Calculated properties

Within optPBE-vdW, CaFe₇O₁₂ (Im3̄) (remark: not the ground state) is found to have a density of states N(E) averaged over approximately EF ± 0.4 eV of 0.790 states/eV per atom, a spin polarization ratio near the Fermi energy of -84.23 % and a largest atomic spin magnetic moment of 2.641 μ_B.
Within WC, MnCr6Al6 (Immm) (on the lattice of MnCr6Ga6) is found to have a density of states N(E) averaged over approximately EF ± 0.4 eV of 0.812 states/eV per atom and a largest atomic spin magnetic moment of 3.415 μ_B.
Hf3TiC2O2 (P-3m1) was studied in GGA-PBEsol, where its density of states N(E) averaged over approximately EF ± 0.4 eV equals 0.262 states/eV per atom.
AgSnZnMnSe₄ (C2) (spins parallel) was studied in DFT-LDA, where its density of states N(E) averaged over approximately EF ± 0.4 eV equals 0.236 states/eV per atom, its spin polarization ratio near the Fermi energy equals -11.99 % and its largest atomic spin magnetic moment equals 3.717 μ_B.
OsGaO₄ (P2₁/c) was studied in GGA-PBEsol, where its density of states N(E) averaged over approximately EF ± 0.4 eV equals 0.559 states/eV per atom.
HfAuMn (I4mm) was studied in TM (remark: not the ground state), where its density of states N(E) averaged over approximately EF ± 0.4 eV equals 0.684 states/eV per atom and its largest atomic spin magnetic moment equals 3.250 μ_B.
Within rev-vdW-DF2, Pd₂NCl (P6̄m2) (on the lattice of Cu2NCl) is found to have a density of states N(E) averaged over approximately EF ± 0.4 eV of 0.814 states/eV per atom.
Within BLYP+SOC, IrMn (P4/mmm) (+2.4% shear strain between [110] and [001]) is found to have a density of states N(E) averaged over approximately EF ± 0.4 eV of 0.998 states/eV per atom, a largest atomic spin magnetic moment of 2.006 μ_B and a maximum absolute site-resolved orbital moment m_orb of 0.097 μ_B.
Within vdW-DF-cx, CaCdCu₄O₆ (Pmm2) (+1% biaxial strain in the (001) plane, other dimensions held) is found to have a density of states N(E) averaged over approximately EF ± 0.4 eV of 0.298 states/eV per atom.
Ti₂VMoS₈ (Pmm2) was studied in DFT-LDA, where its density of states N(E) averaged over approximately EF ± 0.4 eV equals 0.450 states/eV per atom.
Within r²SCAN, Mo₁₀B₄AsP (I422) (-1% uniaxial strain along [100]) is found to have a density of states N(E) averaged over approximately EF ± 0.4 eV of 0.626 states/eV per atom, an E_strain of 1.299 meV atom⁻¹ and an applied uniaxial stress (σ > 0 for tension) of -3.354 GPa.
WPt₃Se₈ (C2/m) was studied in OFR2, where its density of states N(E) averaged over approximately EF ± 0.4 eV equals 0.374 states/eV per atom.
ordered Ta₂.₇₅Nb₀.₂₅Cr (Pm3̄m) was studied in GGA-PBEsol, where its density of states N(E) averaged over approximately EF ± 0.4 eV equals 1.197 states/eV per atom.
Cu2SiSe3 (Cm) was studied in WC, where its density of states N(E) averaged over approximately EF ± 0.4 eV equals 0.146 states/eV per atom.
Within GGA-PBEsol, MnNi₇ (P4/mmm) is found to have a density of states N(E) averaged over approximately EF ± 0.4 eV of 1.536 states/eV per atom, a spin polarization ratio near the Fermi energy of -34.22 % and a largest atomic spin magnetic moment of 3.178 μ_B.
HfMo₃W₂N₆ (P3m1) (on the lattice of HfMo3Cr2N6) was studied in SG4, where its density of states N(E) averaged over approximately EF ± 0.4 eV equals 0.356 states/eV per atom.
TaV2Mo3 (I4/mmm) (on the lattice of TaNb2Mo3) was studied in r²SCAN, where its density of states N(E) averaged over approximately EF ± 0.4 eV equals 0.982 states/eV per atom.
Within optB88-vdW, Li₃CdIr₄Rh₄Al₄ (P4̄3m) (remark: doubtful) is found to have a density of states N(E) averaged over approximately EF ± 0.4 eV of 0.583 states/eV per atom.
Within GGA-PBEsol, GdMoO₄ (I4₁/amd) is found to have a density of states N(E) averaged over approximately EF ± 0.4 eV of 0.584 states/eV per atom, a spin polarization ratio near the Fermi energy of -67.28 % and a largest atomic spin magnetic moment of 6.695 μ_B.
Within r²SCAN+rVV10, TiMo₃SSe₇ (Cm) is found to have a density of states N(E) averaged over approximately EF ± 0.4 eV of 0.319 states/eV per atom.
Within rev-vdW-DF2, ordered Zr₀.₅Ti₀.₅S₁.₅Se₀.₅ (Cm) is found to have a density of states N(E) averaged over approximately EF ± 0.4 eV of 0.220 states/eV per atom.
ordered Hf₁.₅Ti₀.₅CS (P3̄m1) was studied in GGA-PBEsol (remark: doubtful: the average over energy may be far from the value at the Fermi level itself, and can even change the other way), where its density of states N(E) averaged over approximately EF ± 0.4 eV equals 0.208 states/eV per atom.
Within MGGAC, YbPt5 (Cm) is found to have a density of states N(E) averaged over approximately EF ± 0.4 eV of 0.800 states/eV per atom.
Within HSE, PdCN2 (P63/mmc) (remark: doubtful: a missing or small moment may come from starting with too little spin, or none) is found to have a density of states N(E) averaged over approximately EF ± 0.4 eV of 0.131 states/eV per atom.
Within r²SCAN+rVV10, NbWS5 (P21/m) is found to have a density of states N(E) averaged over approximately EF ± 0.4 eV of 0.142 states/eV per atom.
Within HSE12, Pt2GeSn (Amm2) is found to have a density of states N(E) averaged over approximately EF ± 0.4 eV of 0.311 states/eV per atom.
Within r²SCAN, Rb₂CoF₄ (I4/mmm) (no spin) is found to have a density of states N(E) averaged over approximately EF ± 0.4 eV of 0.301 states/eV per atom.
InSb4Se7 (P-3m1) was studied in MS2, where its density of states N(E) averaged over approximately EF ± 0.4 eV equals 0.246 states/eV per atom.
Sr₃Cr₂O₈ (R3̄m) (+1.5% uniaxial strain along [0001]) was studied in mBEEF, where its density of states N(E) averaged over approximately EF ± 0.4 eV equals 0.382 states/eV per atom, its spin polarization ratio near the Fermi energy equals 100 % and its largest atomic spin magnetic moment equals 1.021 μ_B.
Fe₄Co₈Ga₃Si (Pm3̄m) was studied in r²SCAN, where its density of states N(E) averaged over approximately EF ± 0.4 eV equals 0.342 states/eV per atom, its spin polarization ratio near the Fermi energy equals 12.42 % and its largest atomic spin magnetic moment equals 2.980 μ_B.
Within optB88-vdW, TiW₃S₄Se₄ (P3m1) is found to have a density of states N(E) averaged over approximately EF ± 0.4 eV of 0.137 states/eV per atom.
Ni₁₂AlSi₃ (P4/mmm) was studied in AM05, where its density of states N(E) averaged over approximately EF ± 0.4 eV equals 0.816 states/eV per atom.